DFT results

PBE run on Sr3CdFe2O6 (No. 12), biaxially strained by -0.8% in the (100) plane finished: longest distance from Sr to its first shell of neighbours = 2.731 Å, strain normal to the (100) plane = 0.682 %